Simulation summary

r²SCAN gives PbCuScSeS2 (Cmcm) a DOS effective mass m_d* of the conduction band of 1.4 m_e, an effective density of states in the conduction band at 300 K of 4.3e+19 per cm³, a splitting between the lowest and second-lowest conduction bands of 0.36 eV, a hole effective mass of 0.74 m_e, a hole density-of-states effective mass of 1.1 m_e and a hole effective density of states (Nv) at 300 K of 2.7e+19 per cm³. r2SCAN+rVV10 predicts that Ba1 Ga4 Se7 (Pc) has a ⟨V_Bader⟩(Ba) of 30.4 Å3, a ⟨V_Bader⟩(Ga) of 14.2 Å3 and a ⟨V_Bader⟩(Se) of 32.4 Å3. r2SCAN+rVV10 shifted to the HSE06 gap gives CsCaDyBr6 (P-31c) a static index of refraction (electronic only) of 1.70, a high-frequency dielectric constant ε_∞ of 2.88, a RI at 589 nm of 1.73, a static electronic birefringence of 0.002, a birefringence at 589 nm of 0.003 and a constringence of 33. r2SCAN+U+rVV10 gives Au2 Cu1 F8 (P-1) a minimum Cu–F interatomic distance of 1.87 angstrom and a minimum Au–F interatomic distance of 1.91 angstrom. r²SCAN predicts that Fe4 In9 Sc11 (Cmmm) has a density of states at the Fermi level of 0.47 per eV per atom. r2SCAN+rVV10 gives C2H8CaN8O6 (C2/c) a mean atomic volume of 9 Å^3/atom. r²SCAN predicts that HfCuGaGe (P4/nmm) has a density of states at the Fermi level of 0.42 per eV per atom. r2SCAN+rVV10 gives C6H5N2Cl (P-1) a bulk modulus B of 14 GPa. r2SCAN+rVV10 shifted to the HSE06 gap predicts that Ba3 In1 Sb3 (Pnma) has a static index of refraction (electronic only) of 3.27, a high-frequency dielectric constant ε_∞ of 10.7, a RI at 589 nm of 3.90, a static electronic birefringence of 0.157, a birefringence at 589 nm of 0.207 and a lowest photon energy with direct absorption coefficient α_dir ≥ 1 μm⁻¹ of 0.99 eV. HSE gives Al4 Se7 Sn1 (Pmn2_1) a calculated energy gap of 3.1 eV. r²SCAN predicts that Fe6Ge2N (P4/mmm) has a real dielectric function ε_1(633 nm) of -1.7 and a dielectric loss factor ε″ at 633 nm wavelength of 24. r2SCAN+U gives Ba3 Cr1 O9 Zr2 (C2/m) a shear modulus μ of 104 GPa, a modulus of elasticity of 258 GPa, a Poisson's ratio ν of 0.24, a mass per unit volume of 6.33 g/cm^3, a bulk modulus (K) of 165 GPa and a universal anisotropy index A^U of 0.01.